{"compound": "monoclinic TaNbTe5", "space_group": "Pm, #6", "method": "r2SCAN", "density of states within about 0.2 eV of the Fermi level [states/eV per atom]": 0.685}
{"compound": "WMo4", "space_group": "Fmmm", "method": "PBE", "volume [Å³ per atom]": 15.9}
{"compound": "tetragonal TaTiN", "space_group": "P4/nmm, #129", "system": "+0.5% biaxial strain in the (100) plane", "method": "r2SCAN", "density of states within about 0.2 eV of the Fermi level [states/eV per atom]": 0.785, "energy relative to the unstrained cell [meV/atom]": 0.732, "mean in-plane stress, positive in tension [GPa]": 1.784}
{"compound": "PbS", "space_group": "F-43m", "method": "LDA", "remark": "doubtful: the cell is unstable against strain in DFT", "elastic constant C11 [GPa]": 42.81, "elastic constant C12 [GPa]": 41.64, "elastic constant C44 [GPa]": -10.16}
{"compound": "rhombohedral TiBiRu2O6", "space_group": "R3, #146", "system": "+2% biaxial strain in the (11-20) plane", "method": "PBEsol", "density of states within about 0.2 eV of the Fermi level [states/eV per atom]": 0.505, "spin polarisation near the Fermi level [%]": -51.05, "largest spin moment on one atom [μB]": 0.447, "energy relative to the unstrained cell [meV/atom]": 3.052, "mean in-plane stress, positive in tension [GPa]": 2.892}
{"compound": "1T-HfSe2", "space_group": "P-3m1", "system": "+1% biaxial strain in the (0001) plane, other dimensions held", "method": "PBE+D3(BJ)", "mean distance to the nearest neighbour [Å]": 2.677, "shortest distance from Hf to its first shell of neighbours [Å]": 2.677, "longest distance from Hf to its first shell of neighbours [Å]": 2.677}
{"compound": "rhombohedral BaPb3", "space_group": "R-3m, #166", "system": "+2% uniaxial strain along [0001]", "method": "PBE+D3(BJ)", "density of states within about 0.4 eV of the Fermi level [states/eV per atom]": 0.487, "energy relative to the unstrained cell [meV/atom]": 2.387, "uniaxial stress, positive in tension [GPa]": 1.034}
{"compound": "MgZn2Te3", "space_group": "Imm2", "system": "+1% biaxial strain in the (001) plane", "method": "r2SCAN", "lattice constant a [Å]": 4.437, "lattice constant b [Å]": 13.36, "lattice constant c [Å]": 6.179, "density [g/cm³]": 4.878, "mean distance to the nearest neighbour [Å]": 2.677, "shortest distance from Mg to its first shell of neighbours [Å]": 2.777}